Relaxed structures from a DFT study of Ga at the coincidence interface of Mo(110) with Ru(0001)

They can include metastable forms and reference structures, such as a clean host or a free molecule. Learned potentials proposed many of the starting structures, and made any amorphous part.

A periodic cell (GaMo89Ru64), relaxed in r2SCAN with the first 31 atoms held:
154
Lattice="-5.4571 -7.7175 0 11.8238 -2.5725 0 -0.0549 -0.0776 21.9907" pbc="T T T"
Ru -0.762 -8.306 18.39
Ru -5.352 -7.652 18.4
Ru 6.519 -7.525 18.443
Ru 1.784 -7.045 18.424
Ru 4.373 -6.079 18.427
Ru -0.421 -5.485 18.424
Ru 6.842 -4.699 18.4
Ru 9.372 -3.754 18.443
Ru 4.514 -3.25 18.439
Ru -0.374 -2.723 18.427
Ru 2.247 -1.646 18.439
Ru 4.053 -8.742 18.524
Ru -2.884 -6.584 18.488
Ru 9.046 -6.485 18.524
Ru 7.026 -2.016 18.488
Ru 2.083 -4.283 18.559
Mo -3.232 -7.916 20.695
Mo 2.267 -7.928 20.73
Mo 4.991 -7.882 20.741
Mo 7.729 -7.918 20.704
Mo -0.415 -7.815 20.73
Mo 1.317 -5.367 20.724
Mo 6.768 -5.431 20.709
Mo -1.415 -5.324 20.73
Mo 4.039 -5.251 20.724
Mo 9.545 -5.314 20.741
Mo 0.518 -2.761 20.724
Mo 5.887 -2.788 20.695
Mo 11.262 -2.821 20.709
Mo 3.181 -2.73 20.727
Mo 8.598 -2.744 20.704
Mo 1.397 -9.122 0.948
Mo 4.12 -9.128 0.959
Mo 6.847 -9.129 0.953
Mo 5.94 -6.554 0.964
Mo 8.665 -6.552 0.958
Mo -2.248 -6.545 0.95
Mo 0.491 -6.54 0.979
Mo 3.211 -6.54 0.966
Mo -0.417 -3.972 0.965
Mo 2.31 -3.969 0.966
Mo 5.037 -3.971 0.952
Mo 7.753 -3.984 0.953
Mo 10.482 -3.977 0.96
Mo 1.396 -1.396 0.953
Mo 4.129 -1.392 0.951
Mo -3.152 -7.837 3.186
Mo -0.42 -7.834 3.178
Mo 2.306 -7.838 3.181
Mo 5.032 -7.839 3.185
Mo 7.758 -7.84 3.182
Mo -1.337 -5.264 3.184
Mo 1.395 -5.26 3.189
Mo 4.128 -5.263 3.186
Mo 6.849 -5.269 3.177
Mo 9.581 -5.268 3.185
Mo 0.486 -2.688 3.176
Mo 3.215 -2.686 3.184
Mo 5.942 -2.691 3.182
Mo 8.667 -2.695 3.182
Mo 11.399 -2.697 3.178
Mo 1.392 -9.124 5.414
Mo 4.126 -9.126 5.403
Mo 6.853 -9.127 5.415
Mo -2.241 -6.554 5.396
Mo 0.49 -6.553 5.404
Mo 5.95 -6.562 5.426
Mo 8.667 -6.553 5.409
Mo 3.218 -6.549 5.412
Mo -0.419 -3.976 5.414
Mo 2.309 -3.976 5.418
Mo 5.037 -3.983 5.41
Mo 7.759 -3.984 5.407
Mo 10.489 -3.985 5.414
Mo 1.392 -1.408 5.411
Mo 4.13 -1.409 5.411
Mo -3.153 -7.868 7.621
Mo -0.431 -7.824 7.617
Mo 2.322 -7.843 7.628
Mo 5.022 -7.842 7.624
Mo 1.407 -5.26 7.627
Mo 6.846 -5.28 7.637
Mo 9.576 -5.27 7.622
Mo -1.325 -5.249 7.615
Mo 0.488 -2.694 7.647
Mo 3.223 -2.692 7.64
Mo 5.949 -2.705 7.638
Mo 8.668 -2.702 7.633
Mo 11.385 -2.703 7.635
Mo 7.801 -7.875 7.664
Mo 4.126 -5.264 7.65
Mo 6.798 -9.167 9.841
Mo 0.476 -6.597 9.8
Ga -2.321 -6.522 9.838
Mo 4.208 -1.332 9.834
Mo 1.4 -9.169 9.852
Mo 4.127 -9.092 9.868
Mo 5.966 -6.662 9.852
Mo 3.206 -6.491 9.876
Mo 8.694 -6.495 9.876
Mo -0.379 -3.98 9.866
Mo 2.291 -3.981 9.89
Mo 5.004 -3.984 9.889
Mo 7.741 -3.994 9.851
Mo 10.396 -4.012 9.86
Mo 1.396 -1.421 9.877
Ru 8.079 -7.772 12.036
Ru 1.15 -5.599 12.033
Ru 8.626 -2.365 12.029
Ru 0.805 -8.293 12.13
Ru -3.884 -7.817 12.103
Ru -1.315 -6.804 12.131
Ru 3.642 -4.585 12.131
Ru 6.172 -3.36 12.112
Ru 1.27 -2.911 12.14
Ru 5.669 -8.865 12.16
Ru 3.384 -7.343 12.169
Ru 5.855 -5.991 12.179
Ru 8.391 -4.993 12.17
Ru -1.238 -4.049 12.163
Ru 3.746 -1.912 12.15
Ru -0.812 -1.282 12.201
Ru -0.74 -8.253 14.212
Ru 6.567 -7.535 14.237
Ru 1.796 -7.068 14.225
Ru -2.94 -6.581 14.238
Ru -0.455 -5.48 14.212
Ru 4.545 -3.268 14.247
Ru 7.043 -2.057 14.238
Ru 6.385 -10.257 14.261
Ru 4.067 -8.738 14.287
Ru 9.042 -6.463 14.288
Ru 4.294 -5.995 14.258
Ru 6.835 -4.792 14.259
Ru 2.047 -4.334 14.262
Ru 9.338 -3.713 14.254
Ru -0.272 -2.766 14.26
Ru 2.214 -1.618 14.251
Ru 5.649 -8.835 16.337
Ru 0.867 -8.357 16.326
Ru -3.828 -7.877 16.303
Ru 8.143 -7.754 16.319
Ru -1.359 -6.78 16.325
Ru 5.913 -6.089 16.341
Ru 1.137 -5.608 16.287
Ru 8.421 -5.011 16.344
Ru 3.623 -4.556 16.335
Ru -1.178 -4.071 16.344
Ru 6.117 -3.334 16.3
Ru 1.31 -2.922 16.337
Ru 8.61 -2.297 16.323
Ru 3.81 -1.836 16.3
Ru -0.898 -1.268 16.345
Ru 3.367 -7.285 16.35

A periodic cell (GaMo89Ru64), relaxed in r2SCAN with the first 31 atoms held:
154
Lattice="-5.4571 -7.7175 0 11.8238 -2.5725 0 -0.0549 -0.0776 21.9907" pbc="T T T"
Ru -0.762 -8.306 18.39
Ru -5.352 -7.652 18.4
Ru 6.519 -7.525 18.443
Ru 1.784 -7.045 18.424
Ru 4.373 -6.079 18.427
Ru -0.421 -5.485 18.424
Ru 6.842 -4.699 18.4
Ru 9.372 -3.754 18.443
Ru 4.514 -3.25 18.439
Ru -0.374 -2.723 18.427
Ru 2.247 -1.646 18.439
Ru 4.053 -8.742 18.524
Ru -2.884 -6.584 18.488
Ru 9.046 -6.485 18.524
Ru 7.026 -2.016 18.488
Ru 2.083 -4.283 18.559
Mo -3.232 -7.916 20.695
Mo 2.267 -7.928 20.73
Mo 4.991 -7.882 20.741
Mo 7.729 -7.918 20.704
Mo -0.415 -7.815 20.73
Mo 1.317 -5.367 20.724
Mo 6.768 -5.431 20.709
Mo -1.415 -5.324 20.73
Mo 4.039 -5.251 20.724
Mo 9.545 -5.314 20.741
Mo 0.518 -2.761 20.724
Mo 5.887 -2.788 20.695
Mo 11.262 -2.821 20.709
Mo 3.181 -2.73 20.727
Mo 8.598 -2.744 20.704
Mo -2.246 -6.54 0.949
Mo 7.752 -3.973 0.95
Mo 1.397 -9.115 0.95
Mo 4.12 -9.12 0.958
Mo 6.848 -9.124 0.955
Mo 0.491 -6.534 0.981
Mo 3.211 -6.533 0.964
Mo 5.942 -6.548 0.965
Mo 8.666 -6.545 0.958
Mo -0.413 -3.97 0.962
Mo 2.309 -3.96 0.971
Mo 5.039 -3.966 0.953
Mo 10.485 -3.974 0.966
Mo 1.397 -1.389 0.954
Mo 4.131 -1.385 0.952
Mo -3.147 -7.827 3.187
Mo -0.421 -7.82 3.182
Mo 2.309 -7.826 3.184
Mo 5.032 -7.825 3.184
Mo 7.763 -7.83 3.185
Mo 6.854 -5.257 3.18
Mo 9.585 -5.253 3.177
Mo -1.335 -5.249 3.185
Mo 1.401 -5.25 3.191
Mo 4.129 -5.249 3.184
Mo 0.49 -2.674 3.187
Mo 3.22 -2.674 3.185
Mo 5.941 -2.678 3.186
Mo 8.672 -2.684 3.182
Mo 11.4 -2.682 3.18
Mo 1.397 -9.108 5.405
Mo 4.128 -9.108 5.406
Mo 6.854 -9.112 5.402
Mo -2.238 -6.539 5.415
Mo 0.49 -6.534 5.41
Mo 3.225 -6.536 5.425
Mo 5.942 -6.536 5.411
Mo 8.676 -6.537 5.409
Mo -0.416 -3.961 5.416
Mo 2.314 -3.959 5.416
Mo 5.038 -3.963 5.412
Mo 7.762 -3.965 5.409
Mo 10.491 -3.97 5.411
Mo 1.401 -1.39 5.414
Mo 4.122 -1.382 5.433
Mo -0.408 -7.818 7.617
Mo 2.308 -7.814 7.633
Mo 5.056 -7.836 7.635
Mo 7.776 -7.804 7.61
Mo 6.858 -5.253 7.634
Mo -1.321 -5.239 7.634
Mo 1.405 -5.236 7.64
Mo 4.129 -5.24 7.644
Mo 9.588 -5.247 7.621
Mo 0.498 -2.676 7.643
Mo 5.95 -2.676 7.65
Mo 8.663 -2.672 7.621
Mo 11.393 -2.692 7.628
Mo -3.177 -7.8 7.672
Mo 3.232 -2.669 7.651
Mo 4.118 -9.061 9.841
Mo 0.47 -6.564 9.834
Mo 5.959 -6.621 9.847
Mo 7.765 -3.975 9.841
Mo 10.41 -3.958 9.843
Mo 1.426 -9.159 9.874
Ga 6.885 -9.168 9.868
Mo -2.235 -6.523 9.86
Mo 3.238 -6.483 9.865
Mo 8.708 -6.524 9.863
Mo 2.312 -3.971 9.898
Mo 5.033 -3.995 9.89
Mo -0.362 -3.924 9.875
Mo 1.41 -1.446 9.889
Mo 4.184 -1.291 9.852
Ru 8.099 -7.748 12.05
Ru 1.152 -5.587 12.041
Ru 8.632 -2.357 12.035
Ru 5.645 -8.863 12.123
Ru -3.879 -7.852 12.094
Ru 3.642 -4.589 12.142
Ru 6.172 -3.361 12.101
Ru 1.272 -2.919 12.148
Ru 3.744 -1.93 12.148
Ru 0.81 -8.312 12.153
Ru 3.38 -7.353 12.161
Ru -1.301 -6.826 12.152
Ru 5.844 -6.014 12.185
Ru 8.378 -5.004 12.157
Ru -1.241 -4.09 12.162
Ru -0.814 -1.322 12.189
Ru 6.382 -10.261 14.239
Ru -0.734 -8.273 14.238
Ru 6.552 -7.553 14.239
Ru 1.794 -7.068 14.229
Ru -2.941 -6.595 14.243
Ru -0.447 -5.487 14.235
Ru 9.333 -3.724 14.243
Ru 7.045 -2.066 14.243
Ru 2.206 -1.614 14.239
Ru 4.085 -8.747 14.263
Ru 9.032 -6.481 14.264
Ru 4.289 -5.999 14.265
Ru 6.829 -4.796 14.257
Ru 2.049 -4.334 14.273
Ru 4.548 -3.274 14.253
Ru -0.276 -2.779 14.261
Ru 5.649 -8.844 16.339
Ru 0.871 -8.362 16.331
Ru -3.835 -7.882 16.302
Ru 8.137 -7.756 16.315
Ru 3.368 -7.295 16.347
Ru -1.362 -6.785 16.327
Ru 5.914 -6.094 16.335
Ru 1.144 -5.611 16.297
Ru 8.423 -5.02 16.339
Ru 3.624 -4.56 16.341
Ru -1.186 -4.076 16.349
Ru 10.923 -3.842 16.33
Ru 6.12 -3.338 16.304
Ru 1.305 -2.919 16.336
Ru 8.617 -2.3 16.315
Ru 3.803 -1.844 16.306

A slab (GaMo89Ru64), relaxed in r2SCAN with the first 31 atoms held:
154
Lattice="-5.4571 -7.7175 0 11.8238 -2.5725 0 0 0 32.57" pbc="T T F"
Ru -0.761 -8.306 12.695
Ru -5.352 -7.652 12.705
Ru 6.519 -7.525 12.748
Ru 1.785 -7.045 12.729
Ru 4.373 -6.079 12.733
Ru -0.421 -5.485 12.729
Ru 6.843 -4.699 12.705
Ru 9.372 -3.754 12.748
Ru 4.515 -3.25 12.744
Ru -0.373 -2.723 12.733
Ru 2.247 -1.647 12.744
Ru 4.053 -8.742 12.829
Ru -2.884 -6.584 12.793
Ru 9.047 -6.485 12.829
Ru 7.027 -2.016 12.793
Ru 2.083 -4.283 12.865
Mo -3.232 -7.916 15
Mo 2.268 -7.928 15.035
Mo 4.991 -7.882 15.046
Mo 7.729 -7.918 15.009
Mo -0.414 -7.815 15.035
Mo 1.317 -5.367 15.029
Mo 6.769 -5.432 15.014
Mo -1.415 -5.324 15.035
Mo 4.04 -5.251 15.029
Mo 9.545 -5.314 15.046
Mo 0.519 -2.761 15.029
Mo 5.887 -2.788 15
Mo 11.263 -2.821 15.014
Mo 3.182 -2.73 15.032
Mo 8.598 -2.745 15.009
Ru 5.663 -8.872 6.51
Ru 0.883 -8.382 6.509
Ru -3.888 -7.896 6.503
Ru 8.158 -7.739 6.501
Ru 3.388 -7.262 6.51
Ru -1.378 -6.783 6.509
Ru 5.892 -6.131 6.517
Ru 1.119 -5.647 6.506
Ru 8.392 -5.01 6.511
Ru 3.622 -4.539 6.501
Ru -1.158 -4.05 6.509
Ru 10.896 -3.881 6.516
Ru 6.125 -3.402 6.502
Ru 1.332 -2.921 6.5
Ru 8.626 -2.281 6.501
Ru 3.842 -1.798 6.5
Ru 4.069 -8.708 8.544
Ru -0.704 -8.227 8.518
Ru 6.582 -7.569 8.536
Ru 1.802 -7.082 8.524
Ru -2.963 -6.595 8.53
Ru 4.302 -5.974 8.529
Ru -0.46 -5.483 8.524
Ru 6.815 -4.826 8.518
Ru 2.04 -4.348 8.531
Ru -2.748 -3.888 8.544
Ru 9.313 -3.712 8.536
Ru 4.531 -3.246 8.519
Ru -0.248 -2.756 8.528
Ru 7.045 -2.096 8.53
Ru 2.247 -1.632 8.518
Ru -0.004 -0.004 8.519
Ru 5.652 -8.851 10.637
Ru 0.877 -8.368 10.634
Ru -3.838 -7.896 10.604
Ru 8.15 -7.75 10.628
Ru 3.375 -7.273 10.642
Ru -1.364 -6.781 10.634
Ru 5.911 -6.1 10.632
Ru 1.142 -5.616 10.607
Ru 8.412 -5.015 10.637
Ru 3.626 -4.551 10.639
Ru -1.166 -4.063 10.642
Ru 6.111 -3.355 10.604
Ru 1.318 -2.92 10.638
Ru 8.619 -2.291 10.629
Ru 3.819 -1.828 10.597
Ru -0.905 -1.281 10.631
Mo 6.792 -9.202 17.247
Mo -2.299 -6.623 17.237
Mo 7.7 -4.057 17.245
Mo 4.983 -4.046 17.249
Mo 1.341 -1.469 17.247
Mo 4.074 -1.465 17.247
Mo 6.798 -1.479 17.244
Mo 4.066 -9.2 17.253
Mo 0.432 -6.616 17.277
Mo 3.157 -6.616 17.259
Mo 5.883 -6.624 17.25
Mo 8.609 -6.627 17.256
Mo 10.43 -4.052 17.26
Mo -0.473 -4.048 17.259
Mo 2.252 -4.043 17.262
Mo -3.212 -7.906 19.479
Mo -0.478 -7.905 19.469
Mo 2.25 -7.911 19.472
Mo 4.979 -7.91 19.478
Mo 7.705 -7.912 19.459
Mo -1.396 -5.331 19.477
Mo 1.341 -5.336 19.477
Mo 4.068 -5.332 19.472
Mo 6.797 -5.342 19.473
Mo 9.526 -5.333 19.479
Mo 0.434 -2.762 19.472
Mo 3.161 -2.759 19.471
Mo 5.887 -2.763 19.472
Mo 8.609 -2.764 19.47
Mo 11.34 -2.768 19.472
Mo 4.065 -9.192 21.698
Mo 6.797 -9.192 21.711
Mo -2.303 -6.622 21.702
Mo 0.43 -6.621 21.698
Mo 3.158 -6.622 21.701
Mo 5.89 -6.623 21.702
Mo 8.612 -6.622 21.711
Mo -0.476 -4.052 21.701
Mo 10.434 -4.05 21.686
Mo 2.243 -4.045 21.712
Mo 4.98 -4.05 21.696
Mo 7.705 -4.046 21.701
Mo 1.339 -1.477 21.699
Mo 4.066 -1.477 21.701
Mo 6.8 -1.481 21.709
Mo -3.201 -7.914 23.948
Mo -0.479 -7.909 23.943
Mo 2.247 -7.906 23.939
Mo 4.97 -7.904 23.947
Mo 9.519 -5.352 23.916
Mo -1.382 -5.342 23.946
Mo 1.341 -5.336 23.94
Mo 4.066 -5.336 23.944
Mo 6.788 -5.329 23.948
Mo 3.164 -2.764 23.938
Mo 5.881 -2.762 23.94
Mo 11.35 -2.746 23.916
Mo 7.706 -7.908 23.956
Mo 8.649 -2.788 23.96
Mo 0.394 -2.739 23.962
Mo 4.041 -9.163 26.046
Mo -0.453 -4.08 26.046
Mo 7.667 -4.023 26.048
Mo 1.379 -1.506 26.047
Mo 6.769 -9.217 26.059
Mo -2.295 -6.629 26.058
Mo 0.423 -6.638 26.074
Mo 3.164 -6.605 26.072
Mo 5.883 -6.614 26.059
Mo 8.642 -6.599 26.06
Mo 4.962 -4.06 26.078
Mo 2.249 -4.047 26.064
Mo 4.083 -1.466 26.078
Mo 6.793 -1.481 26.062
Ga 10.435 -4.049 26.281

A slab (GaMo90Ru64), relaxed in r2SCAN with the first 31 atoms held:
155
Lattice="-5.4571 -7.7175 0 11.8238 -2.5725 0 0 0 32.57" pbc="T T F"
Ru -0.761 -8.306 12.695
Ru -5.352 -7.652 12.705
Ru 6.519 -7.525 12.748
Ru 1.785 -7.045 12.729
Ru 4.373 -6.079 12.733
Ru -0.421 -5.485 12.729
Ru 6.843 -4.699 12.705
Ru 9.372 -3.754 12.748
Ru 4.515 -3.25 12.744
Ru -0.373 -2.723 12.733
Ru 2.247 -1.647 12.744
Ru 4.053 -8.742 12.829
Ru -2.884 -6.584 12.793
Ru 9.047 -6.485 12.829
Ru 7.027 -2.016 12.793
Ru 2.083 -4.283 12.865
Mo -3.232 -7.916 15
Mo 2.268 -7.928 15.035
Mo 4.991 -7.882 15.046
Mo 7.729 -7.918 15.009
Mo -0.414 -7.815 15.035
Mo 1.317 -5.367 15.029
Mo 6.769 -5.432 15.014
Mo -1.415 -5.324 15.035
Mo 4.04 -5.251 15.029
Mo 9.545 -5.314 15.046
Mo 0.519 -2.761 15.029
Mo 5.887 -2.788 15
Mo 11.263 -2.821 15.014
Mo 3.182 -2.73 15.032
Mo 8.598 -2.745 15.009
Ga 9.312 -3.687 4.654
Ru 5.67 -8.86 6.511
Ru 0.892 -8.385 6.508
Ru -3.889 -7.91 6.505
Ru 3.379 -7.267 6.511
Ru -1.382 -6.776 6.505
Ru 5.888 -6.127 6.516
Ru 1.122 -5.651 6.506
Ru -3.657 -5.172 6.502
Ru 8.35 -5.097 6.484
Ru 3.632 -4.536 6.496
Ru -1.153 -4.065 6.51
Ru 6.104 -3.395 6.504
Ru 1.332 -2.914 6.501
Ru 8.574 -2.18 6.478
Ru 3.845 -1.802 6.5
Ru -0.828 -1.332 6.489
Ru 6.365 -10.288 8.525
Ru -0.707 -8.223 8.515
Ru 6.582 -7.569 8.531
Ru 1.799 -7.08 8.526
Ru -2.959 -6.6 8.532
Ru 4.298 -5.971 8.532
Ru -0.459 -5.488 8.52
Ru 6.809 -4.824 8.522
Ru 2.048 -4.35 8.528
Ru 9.311 -3.715 8.512
Ru 4.528 -3.248 8.517
Ru -0.245 -2.77 8.539
Ru 7.032 -2.093 8.543
Ru 2.251 -1.635 8.521
Ru 4.075 -8.701 8.552
Ru -2.743 -3.897 8.551
Ru 5.651 -8.853 10.64
Ru 0.873 -8.365 10.637
Ru -3.837 -7.896 10.605
Ru 8.146 -7.752 10.63
Ru 3.373 -7.273 10.644
Ru -1.362 -6.783 10.637
Ru 5.912 -6.103 10.632
Ru 1.142 -5.614 10.609
Ru 8.416 -5.012 10.628
Ru 3.626 -4.549 10.643
Ru -1.169 -4.064 10.645
Ru 10.913 -3.856 10.62
Ru 6.112 -3.355 10.609
Ru 1.32 -2.922 10.64
Ru 8.623 -2.298 10.619
Ru 3.82 -1.829 10.599
Mo 6.792 -9.203 17.245
Mo -2.302 -6.62 17.243
Mo 7.7 -4.057 17.246
Mo 4.982 -4.045 17.247
Mo 1.342 -1.47 17.248
Mo 4.076 -1.466 17.246
Mo 6.799 -1.479 17.244
Mo 4.067 -9.2 17.253
Mo 0.434 -6.617 17.276
Mo 3.157 -6.614 17.259
Mo 5.887 -6.626 17.256
Mo 8.611 -6.625 17.254
Mo 10.431 -4.052 17.256
Mo -0.472 -4.048 17.259
Mo 2.253 -4.042 17.262
Mo -3.208 -7.908 19.475
Mo -0.478 -7.905 19.469
Mo 2.253 -7.911 19.474
Mo 4.978 -7.908 19.475
Mo 7.706 -7.912 19.471
Mo -1.393 -5.333 19.474
Mo 1.34 -5.336 19.48
Mo 4.07 -5.332 19.472
Mo 6.795 -5.339 19.469
Mo 9.526 -5.334 19.475
Mo 0.433 -2.761 19.473
Mo 3.162 -2.759 19.473
Mo 5.888 -2.763 19.474
Mo 8.613 -2.765 19.471
Mo 11.341 -2.766 19.468
Mo 1.338 -9.194 21.701
Mo 4.07 -9.195 21.703
Mo 6.796 -9.193 21.704
Mo -2.297 -6.624 21.701
Mo 0.43 -6.622 21.702
Mo 3.159 -6.622 21.706
Mo 5.886 -6.621 21.702
Mo 8.615 -6.621 21.703
Mo 10.435 -4.05 21.702
Mo -0.479 -4.049 21.706
Mo 2.25 -4.049 21.703
Mo 4.98 -4.049 21.702
Mo 7.707 -4.049 21.704
Mo 1.338 -1.474 21.702
Mo 4.068 -1.477 21.706
Mo -3.208 -7.907 23.946
Mo -0.48 -7.909 23.946
Mo 2.25 -7.908 23.946
Mo 4.978 -7.909 23.946
Mo 7.707 -7.908 23.944
Mo -1.389 -5.335 23.946
Mo 1.34 -5.334 23.947
Mo 4.068 -5.335 23.947
Mo 6.798 -5.335 23.947
Mo 9.525 -5.336 23.946
Mo 0.43 -2.763 23.947
Mo 3.159 -2.763 23.944
Mo 5.888 -2.763 23.946
Mo 8.616 -2.763 23.944
Mo 11.345 -2.762 23.947
Mo 1.34 -9.194 26.068
Mo 4.07 -9.193 26.07
Mo 6.796 -9.193 26.068
Mo -2.299 -6.621 26.067
Mo 0.431 -6.621 26.07
Mo 3.159 -6.621 26.067
Mo 5.889 -6.622 26.069
Mo 8.617 -6.62 26.07
Mo 2.248 -4.051 26.07
Mo -0.479 -4.049 26.068
Mo 4.977 -4.049 26.068
Mo 7.707 -4.05 26.068
Mo 10.434 -4.048 26.069
Mo 1.341 -1.478 26.068
Mo 4.069 -1.476 26.068

A slab (GaMo90Ru64), relaxed in r2SCAN with the first 31 atoms held:
155
Lattice="-5.4571 -7.7175 0 11.8238 -2.5725 0 0 0 32.57" pbc="T T F"
Ru -0.761 -8.306 12.695
Ru -5.352 -7.652 12.705
Ru 6.519 -7.525 12.748
Ru 1.785 -7.045 12.729
Ru 4.373 -6.079 12.733
Ru -0.421 -5.485 12.729
Ru 6.843 -4.699 12.705
Ru 9.372 -3.754 12.748
Ru 4.515 -3.25 12.744
Ru -0.373 -2.723 12.733
Ru 2.247 -1.647 12.744
Ru 4.053 -8.742 12.829
Ru -2.884 -6.584 12.793
Ru 9.047 -6.485 12.829
Ru 7.027 -2.016 12.793
Ru 2.083 -4.283 12.865
Mo -3.232 -7.916 15
Mo 2.268 -7.928 15.035
Mo 4.991 -7.882 15.046
Mo 7.729 -7.918 15.009
Mo -0.414 -7.815 15.035
Mo 1.317 -5.367 15.029
Mo 6.769 -5.432 15.014
Mo -1.415 -5.324 15.035
Mo 4.04 -5.251 15.029
Mo 9.545 -5.314 15.046
Mo 0.519 -2.761 15.029
Mo 5.887 -2.788 15
Mo 11.263 -2.821 15.014
Mo 3.182 -2.73 15.032
Mo 8.598 -2.745 15.009
Ga 5.382 -2.002 4.595
Ru 5.656 -8.875 6.509
Ru 0.923 -8.34 6.481
Ru -3.884 -7.897 6.508
Ru 8.164 -7.744 6.5
Ru 3.393 -7.269 6.514
Ru -1.383 -6.775 6.507
Ru 5.894 -6.131 6.52
Ru 1.113 -5.646 6.509
Ru 8.394 -5.007 6.516
Ru 3.621 -4.543 6.492
Ru -1.157 -4.061 6.507
Ru 10.894 -3.877 6.514
Ru 6.168 -3.467 6.475
Ru 1.334 -2.923 6.503
Ru 8.637 -2.285 6.498
Ru 3.759 -1.784 6.476
Ru 4.075 -8.709 8.546
Ru -0.703 -8.227 8.518
Ru 6.582 -7.574 8.534
Ru 1.805 -7.082 8.532
Ru -2.965 -6.591 8.53
Ru 4.302 -5.975 8.528
Ru -0.462 -5.479 8.526
Ru 6.821 -4.836 8.533
Ru 2.041 -4.35 8.527
Ru -2.744 -3.89 8.542
Ru 9.32 -3.713 8.537
Ru 4.532 -3.251 8.514
Ru -0.254 -2.759 8.527
Ru 11.818 -2.575 8.518
Ru 7.049 -2.096 8.531
Ru 2.232 -1.631 8.536
Ru 5.653 -8.853 10.638
Ru 0.875 -8.371 10.627
Ru -3.839 -7.891 10.608
Ru 8.151 -7.749 10.631
Ru 3.375 -7.273 10.643
Ru -1.363 -6.785 10.632
Ru 5.91 -6.102 10.632
Ru 1.143 -5.616 10.608
Ru 8.415 -5.016 10.639
Ru 3.629 -4.547 10.636
Ru -1.166 -4.064 10.643
Ru 6.109 -3.352 10.596
Ru 1.316 -2.924 10.64
Ru 8.617 -2.292 10.628
Ru 3.824 -1.832 10.588
Ru -0.904 -1.281 10.634
Mo 6.792 -9.203 17.245
Mo -2.302 -6.62 17.243
Mo 7.699 -4.057 17.245
Mo 4.982 -4.046 17.247
Mo 1.341 -1.47 17.248
Mo 4.075 -1.466 17.246
Mo 6.798 -1.479 17.243
Mo 4.066 -9.2 17.253
Mo 0.434 -6.617 17.275
Mo 3.156 -6.614 17.258
Mo 5.886 -6.627 17.256
Mo 8.61 -6.626 17.254
Mo 10.431 -4.053 17.256
Mo -0.472 -4.048 17.258
Mo 2.252 -4.043 17.262
Mo -3.209 -7.908 19.474
Mo -0.478 -7.906 19.468
Mo 2.252 -7.911 19.474
Mo 4.977 -7.908 19.474
Mo 7.706 -7.912 19.471
Mo -1.394 -5.333 19.473
Mo 1.339 -5.336 19.48
Mo 4.069 -5.333 19.471
Mo 6.794 -5.34 19.469
Mo 9.525 -5.335 19.474
Mo 0.432 -2.761 19.472
Mo 3.162 -2.759 19.472
Mo 5.887 -2.763 19.474
Mo 8.612 -2.765 19.47
Mo 11.341 -2.766 19.468
Mo 4.069 -9.195 21.702
Mo 6.796 -9.194 21.703
Mo -2.298 -6.624 21.7
Mo 0.43 -6.622 21.702
Mo 3.159 -6.622 21.706
Mo 5.886 -6.622 21.701
Mo 8.614 -6.621 21.703
Mo 10.435 -4.051 21.701
Mo -0.48 -4.049 21.705
Mo 2.249 -4.049 21.703
Mo 4.98 -4.05 21.701
Mo 7.707 -4.049 21.703
Mo 1.338 -1.474 21.701
Mo 4.068 -1.477 21.706
Mo 6.794 -1.477 21.7
Mo -3.208 -7.907 23.946
Mo -0.48 -7.909 23.945
Mo 2.249 -7.908 23.945
Mo 4.977 -7.91 23.946
Mo 7.706 -7.908 23.944
Mo -1.389 -5.336 23.945
Mo 1.34 -5.334 23.946
Mo 4.068 -5.336 23.946
Mo 6.797 -5.335 23.946
Mo 9.524 -5.336 23.945
Mo 0.43 -2.764 23.946
Mo 3.158 -2.763 23.943
Mo 5.888 -2.763 23.946
Mo 8.615 -2.763 23.944
Mo 11.344 -2.762 23.946
Mo 1.34 -9.195 26.067
Mo 4.069 -9.194 26.069
Mo 6.795 -9.194 26.068
Mo -2.299 -6.622 26.067
Mo 0.43 -6.622 26.069
Mo 3.158 -6.622 26.066
Mo 5.888 -6.622 26.068
Mo 8.616 -6.621 26.069
Mo 2.247 -4.051 26.07
Mo 7.707 -4.05 26.068
Mo -0.48 -4.049 26.067
Mo 4.976 -4.049 26.067
Mo 10.434 -4.049 26.068
Mo 1.341 -1.478 26.067
Mo 4.068 -1.476 26.067
